V3Ti5C2N2 (010) in Cm, 10.2 Å film
functional: r²SCAN
density of states within about 0.2 eV of the Fermi level: 0.570 states/eV per atom
spin polarisation near the Fermi level: 4.69 %

Al2CuY in C2/m, neutral point defect V_Y (20-fold site), 36-atom cell, from the pure elements
functional: LDA
remark: doubtful: it includes the strain energy of another functional's geometry
formation energy: 4.03 eV

NiBaSi, film, in (001) orientation,, about 8 Å thick (on the ordered crystal's own axes), with Pb for the outermost Si
functional: PBEsol
work function: 4.19 eV

AlZnCa, film, in (100) orientation,, about 9 Å thick (on the ordered crystal's own axes), with In for the outermost Al
functional: BEEF-vdW
work function: 3.88 eV